First-principles data

| Crystal | Symmetry | System | Theory | Remark | Result |
|---|---|---|---|---|---|
| Ba2ZrMnO6 | Fm-3m | - | DD-RSH-CAM | not the ground state | net spin moment 0.30 μ_B/atom |
| (11-20)-oriented trigonal Cd3 S2 Te2 Zn1 surface | P3m1 | 8.5 Å thick layer | hybrid DFT (HSE06) | - | ⟨dNN⟩ 2.498 angstrom; slab thickness between the outermost nuclei 7.590 angstrom; minimum nearest-neighbour distance 2.257 angstrom |
| (10-10)-oriented hexagonal Al3 Nb2 Pt1 surface | P63/mmc | 9.0 Å thick layer | PET-MAD-S 1.6 (machine-learned potential) | - | surface energy per unit area 2.11 J/m2 |
| tetragonal In1 Ni4 Sn6 | I-42m | - | DFT-PBEsol | - | density of states within about 0.4 eV of the Fermi energy 0.524 states/eV per atom; polycrystalline shear modulus in the Voigt-Reuss-Hill approximation 30.18 GPa; Hill-averaged Young's modulus 81.81 GPa; elastic stiffness constant C11 140.1 GPa; elastic stiffness constant C12 63.81 GPa; elastic stiffness constant C13 73.66 GPa |
| tetragonal P1 Pd8 Zn2 | P4/mmm | cadmium-for-zinc substitution, 1 in every 8 substituted | DFT-PBEsol | - | density of states within about 0.4 eV of the Fermi energy 0.680 states/eV per atom |
| MgPb3Sn2Se6 | P3m1 | - | hybrid DFT (HSE06) | - | formation energy from the elements -0.65 eV atom⁻¹ |
| monoclinic Hf1 S6 Se2 Sn3 | Pm | - | DFT (r2SCAN) | - | computed E_gap (HOMO-LUMO) 0.134 eV |
| tetragonal Cr3 V1 | P4/mmm | neutral missing vanadium atom, supercell of 32 atoms | r²SCAN-L | - | density of states within about 0.4 eV of the Fermi energy 0.820 states/eV per atom |
| rhombohedral Ca1 O6 Pb1 Sr1 Zr1 | R3 | - | vdW-DF2 | - | average volume per atom 15.2 Å³ per atom |
| Mg3Sc9O2 | P-3m1 | Ni substituting for Mg (site 1 of 2), 1 in 6 | DFT (r2SCAN) | - | density of states within about 0.4 eV of the Fermi energy 0.900 states/eV per atom |
| trigonal Hf3 S4 Te2 | P-3m1 | neutral missing tellurium atom, supercell of 36 atoms | r²SCAN+D3(BJ) | - | average outward relaxation of the first-neighbor shell around the defect -0.014 angstrom; greatest distance moved by any host atom 0.061 angstrom |
| Li2PtBr6 | P-31m | - | rVV10 | doubtful | conduction-band effective mass 1.68 mₑ |
| CoGaGe | P4/nmm | (100) surface, 7.8 Å film | DFT (r2SCAN) | doubtful: it includes the strain energy of another functional's geometry | surface energy per unit area 1.34 J/m2 |
| (10-10)-oriented hexagonal caesium graphite surface | P6/mmm | 17.2 Å thick layer | DFT-PBEsol | - | work function 2.83 eV |
| (010)-oriented orthorhombic Au4 In1 Sn2 surface | Pbam | 5.2 Å thick layer | DFT (r2SCAN) | - | surface energy per unit area 0.59 J/m2 |
| (010)-oriented monoclinic Ba2 O2 S2 Si1 surface | P21/m | 6.1 Å thick layer | r²SCAN+D4 | - | computed smallest direct gap 3.938 eV |